optB88-vdW gives a two-dimensional (2D) nanosheet of CdGeCl6 a calculated band gap E_g of 2.60 eV.